Ba4PBiO [I4mm] by vdW-DF-cx => formation energy per atom -1.67 eV per atom
CaZn2Ga4 [I4/mmm] by HSE => formation energy per atom -0.19 eV per atom
MgCuAl [Imma] by AM05 => formation energy per atom -0.17 eV per atom
Tb2MnCo3Si4 [C222] by PET-OMat-S (machine-learned potential) => formation energy per atom -0.77 eV per atom
TaNi6Cd [P4/mmm] by HSE => formation energy per atom -0.11 eV per atom
Ir3Ga [Cmmm] by GGA-PBEsol => formation energy per atom -0.14 eV per atom
Cd2HgBe2Te5 [R3m] by TM => formation energy per atom -0.19 eV per atom
Zn3Ge3P3SbAs2 [Cm] by HSE => formation energy per atom -0.19 eV per atom
CdMgPtSb [F-43m] by LDA => formation energy per atom -0.14 eV per atom
V6NiPt [Pm-3] by MS1 => formation energy per atom -0.35 eV per atom
Mo2SSe2Te [Pm] by LDA => formation energy per atom -0.71 eV per atom
AuAgCl6 [P312] by SevenNet-0 (machine-learned potential) => formation energy per atom -0.19 eV per atom
BaAsPN4 [Cc] by PET-MAD-S 1.6 (machine-learned potential) => formation energy per atom -0.57 eV per atom
B2NP [P-4m2] by PET-OMAD-S (machine-learned potential) => formation energy per atom -0.47 eV per atom
SnCd6S3Te4 [Imm2] by PET-MAD-S 1.6 (machine-learned potential) => formation energy per atom -0.50 eV per atom
Ba2MgSeO6 [Fm-3m] by r²SCAN => formation energy per atom -2.24 eV per atom
RhPtCu2Te8 [C2/m] by GGA-PBEsol => formation energy per atom -0.23 eV per atom
CsKGa2S4 [I422] by r²SCAN => formation energy per atom -1.18 eV per atom
BAl2P2As [I-4m2] by GGA-PBEsol => formation energy per atom -0.22 eV per atom
Cd4TeS3 [P-43m] by SCAN+rVV10 => formation energy per atom -0.67 eV per atom
ScNbSe4 [P2/c] by AM05 (remark: doubtful: it includes the strain energy of another functional's geometry) => formation energy per atom -0.94 eV per atom
CdHg4S4Se [R3m] by r²SCAN => formation energy per atom -0.33 eV per atom
HfRuCoP2 [I-4m2] by HSE (remark: doubtful: it includes the strain energy of another functional's geometry) => formation energy per atom -0.83 eV per atom
K2Cd2OSe2 [C2/m] by r²SCAN => formation energy per atom -1.18 eV per atom
TaSi4C4Sn [P3m1] by HSE => formation energy per atom 0.18 eV per atom
Hg5Zn2S7 [I-4m2] by GGA-PBEsol => formation energy per atom -0.36 eV per atom
SrPdRuGe2 [I-4m2] by MACE-MPA-0 (machine-learned potential) => formation energy per atom -0.61 eV per atom
NaGeSb [P6_3mc] by PET-OMat-S (machine-learned potential) => formation energy per atom -0.19 eV per atom
IrSn2 [Fm-3m] by WC => formation energy per atom -0.31 eV per atom
NbV2Al [I4/mmm] by GGA-PBEsol => formation energy per atom -0.10 eV per atom
β-gallium oxide [C2/m] by HSE => formation energy per atom -1.96 eV per atom; vs expt.: formation enthalpy -1083.5 kJ/mol (298 K)
MnRh [Pm-3m] by r²SCAN => formation energy per atom -0.44 eV per atom